First-principles data

DFT (PBEsol) gives InSc₂LuN [P4/mmm, #123] a mean atomic volume of 18.1 Å^3/atom. Hartree-Fock predicts that ZrCaK₂S₄ [P2/m, #10] (remark: without LO-TO splitting) has a highest optical phonon frequency at Γ of 321 cm^-1. DFT (PBEsol) gives NbTaSr₂F₁₄ [Pm, #6] (+1.5% biaxial strain in the (001) plane) (remark: without LO-TO splitting) a highest optical phonon frequency at Γ of 642 cm^-1. DFT (PBEsol) predicts that AuSr₂ [Cmce, #64] (on the lattice of Ba2Au) (remark: without LO-TO splitting) has a highest optical phonon frequency at Γ of 99 cm^-1. TASK predicts that AlBN2 [P-4m2] (at 2 GPa) has a theoretical VBM–CBM gap of 3.77 eV. PBE0 predicts that Al₅As₃Bi₂ [R3m, #160] has a theoretical VBM–CBM gap of 1.16 eV. HSE06 hybrid DFT gives Sr₃AsBr₃ [Pm3̄m, #221] (on the lattice of Sr3SbBr3) a theoretical VBM–CBM gap of 2.30 eV. GW (G0W0 from PBEsol) predicts that W₂Se₃Te [P3m1, #156] (+1.5% biaxial strain in the (0001) plane) has a theoretical VBM–CBM gap of 1.01 eV.